Calculated properties

With ωB97M-V/SMD//B3LYP-D4, we obtain for the transition state in the aqueous cleavage of the Ge-H bond of Ge(SiH3)3-H (a cluster model of SiGe) by HF (3 further explicit waters, etchant at 1 mol/L, direct path with no adduct; at this point: Ge-F forms, Ge-H breaks and H transfer) a Ge(central)–H(leaving) Wiberg index of 0.45, an IAO partial charge of the central Ge of 0.15 e, an IAO atomic charge on the departing H atom of -0.21 e and a Wiberg index of the developing Ge···F bond of 0.25.
With ωB97M-V/SMD//B3LYP-D4, we obtain for the transition state in the aqueous cleavage of the Ge-H bond of GeH(GeH3)(OH)-H (a cluster model of germanium) by water (3 further explicit waters, in pure water, direct path with no adduct; at this point: Ge-O forms, Ge-H breaks and 3 H transfers) a Ge(central)–H(leaving) Wiberg index of 0.47, an IAO partial charge of the central Ge of 0.87 e, an IAO atomic charge on the departing H atom of -0.28 e and a Wiberg index of the developing Ge···O bond of 0.65.
With ωB97M-V/SMD//B3LYP-D4, we obtain for the intermediate in the aqueous cleavage of the Ge-H bond of GeH(SiH3)F-H (a cluster model of SiGe) by HF2⁻ (3 further explicit waters, etchant at 1 mol/L, associative path; at this point: adduct) a Ge(central)–H(leaving) Wiberg index of 0.94, an IAO partial charge of the central Ge of 0.70 e and an IAO atomic charge on the departing H atom of -0.09 e.
Calculations on the intermediate in the aqueous cleavage of the Ge-H bond of Ge(SiH3)(OH)2-H (a cluster model of SiGe) by HF2⁻ (3 further explicit waters, etchant at 1 mol/L, associative path; at this point: adduct) with ωB97M-V/SMD//B3LYP-D4 yield a Ge(central)–H(leaving) Wiberg index of 0.91, an IAO partial charge of the central Ge of 1.01 e, an IAO atomic charge on the departing H atom of -0.11 e and a Wiberg bond index (WBI) for the new Ge-F bond of 0.27.